DFT results

compound  symmetry  case  method  remark  result
Sc2PdSi2  P4/mbm  (100) surface, 12.6 Å film  r²SCAN+D3(BJ)  -  electronic density of states near the Fermi level (within about 0.2 eV) 0.587 states/eV per atom
C$_3$NbTi$_2$  No. 164  -  HSE12  -  electronic density of states near the Fermi level (within about 0.2 eV) 0.194 states/eV per atom
LaCoZn  P-62m  (10-10) surface, 18.2 Å film  PBEsol  -  electronic density of states near the Fermi level (within about 0.2 eV) 0.651 states/eV per atom
CaSc$_4$Zn$_5$(101) surface  No. 123  film 9.9 angstroms in thickness  HSE06  -  electronic density of states near the Fermi level (within about 0.2 eV) 0.619 states/eV per atom
SiW  No. 129  -  LDA  -  electronic density of states near the Fermi level (within about 0.2 eV) 0.250 states/eV per atom; average v$_F$ 4.664 10⁵ m/s
CNO$_2$Sc$_4$(100) surface  No. 139  film 4.5 angstroms in thickness  r2SCAN  doubtful  electronic density of states near the Fermi level (within about 0.2 eV) 0.382 states/eV per atom
MgPt$_8$(110) surface  No. 139  film 17.6 angstroms in thickness  r2SCAN  -  electronic density of states near the Fermi level (within about 0.2 eV) 0.990 states/eV per atom
CoSe$_2$  -  film, in (100) orientation,, approximately 9 Å thick, with Te on the outermost Se sites  HSE06  -  electronic density of states near the Fermi level (within about 0.2 eV) 0.447 states/eV per atom
AgAlCu(010) surface  No. 11  film 8.8 angstroms in thickness  r2SCAN  doubtful  electronic density of states near the Fermi level (within about 0.2 eV) 0.322 states/eV per atom
AsBBaIr$_2$(100) surface  No. 107  film 7.9 angstroms in thickness  LDA  -  electronic density of states near the Fermi level (within about 0.2 eV) 0.452 states/eV per atom
Al$_3$In$_2$RhY$_3$(10$\bar{1}$0) surface  No. 189  film 6.2 angstroms in thickness  r2SCAN  doubtful  electronic density of states near the Fermi level (within about 0.2 eV) 0.898 states/eV per atom
MoV  No. 129  -  MS-B86bl  -  electronic density of states near the Fermi level (within about 0.2 eV) 0.745 states/eV per atom; average v$_F$ 5.640 10⁵ m/s
C$_3$PZr$_4$  No. 166  -  HSE06  -  electronic density of states near the Fermi level (within about 0.2 eV) 0.127 states/eV per atom
Mg4TiPt5  P4/mmm  (110) surface, 8.3 Å film  v2-sregTM  -  electronic density of states near the Fermi level (within about 0.2 eV) 0.465 states/eV per atom
CaGePtSi$_2$(100) surface  No. 107  film 12.8 angstroms in thickness  r2SCAN  -  electronic density of states near the Fermi level (within about 0.2 eV) 0.323 states/eV per atom
AgAl  -  film, in (100) orientation,, approximately 9 Å thick, {110} in cubic notation, with tin replacing the outermost aluminum  HSE06  doubtful  electronic density of states near the Fermi level (within about 0.2 eV) 0.317 states/eV per atom
O$_4$TaTi(001) surface  No. 14  film 10.1 angstroms in thickness  PBEsol  -  electronic density of states near the Fermi level (within about 0.2 eV) 0.326 states/eV per atom; max. atomic spin moment m$_s$ 0.000 μB
AgMg$_4$Pt$_2$(0001) surface  No. 166  film 14.2 angstroms in thickness  PBEsol  -  electronic density of states near the Fermi level (within about 0.2 eV) 0.366 states/eV per atom
Co3Si  -  (100) film, about 8 Å thick, with Rh for the outermost Co  HSE06  -  electronic density of states near the Fermi level (within about 0.2 eV) 0.246 states/eV per atom; spin polarisation near the Fermi level 25.20 %; max. atomic spin moment m$_s$ 1.863 μB
BaPtNiAl5  Imm2  (100) surface, 4.1 Å film  HSE06  -  electronic density of states near the Fermi level (within about 0.2 eV) 0.411 states/eV per atom
GeLa$_6$Se$_5$(010) surface  No. 12  film 19.3 angstroms in thickness  r²SCAN+SOC  -  electronic density of states near the Fermi level (within about 0.2 eV) 0.499 states/eV per atom
CaCd2  P63/mmc  (10-10) surface, 5.1 Å film  r²SCAN+SOC  doubtful  electronic density of states near the Fermi level (within about 0.2 eV) 0.691 states/eV per atom
Rh$_2$Sn$_2$Sr  No. 139  -  PBEsol  -  electronic density of states near the Fermi level (within about 0.2 eV) 0.407 states/eV per atom
AlMgZr(10$\bar{1}$0) surface  No. 189  film 13.6 angstroms in thickness  LDA  -  electronic density of states near the Fermi level (within about 0.2 eV) 0.834 states/eV per atom